LaYbS3 (Cmcm), Ba substituting for La, 1 in 6 | r2SCAN meta-GGA | substitution energy 2.41 eV
CrSb3Se6S2 (C2/m) | rev-vdW-DF2 | net moment 0.15 μB per atom